{"formula": "MgH2", "sg": "No. 47", "xc": "DFT (r2SCAN)", "E_f [eV/atom]": -0.07, "expt.": "MgH2 (rutile-type, P42/mnm): formation enthalpy = -75 kJ/mol (from dissociation enthalpy, standard pressure)"}
{"formula": "CoScSi", "sg": "No. 62", "xc": "DFT-PBE", "E_f [eV/atom]": -0.84}
{"formula": "Rb3Ag3F13", "sg": "P1", "xc": "DFT (r2SCAN)", "E_f [eV/atom]": -1.79}
{"formula": "Be4Ti9B8Te3", "sg": "No. 189", "xc": "DFT (r2SCAN)", "E_f [eV/atom]": -0.71}